Within DFT-HSE06, the (101) tetragonal AlRu4Ti5 surface (P4/mmm, no. 123) (film 12.0 angstroms in thickness) is found to have a calculated band gap of 0.0 eV.